DFT results

crystal & system & theory & remark & Fermi level, counted upwards from the conduction band minimum, at which the ion takes two electrons and parts into a neutral O vacancy and a distant ion (charge +1) [eV] \\
\hline
F_O defect in amorphous InGaZnO$_4$ & at an O site originally bonded to Zn at 1.91 Å, In at 2.16 Å, In at 2.16 Å, In at 2.29 Å & HISS & a learned potential made the glass; not checked against measurements; one site in one model & 0.44 \\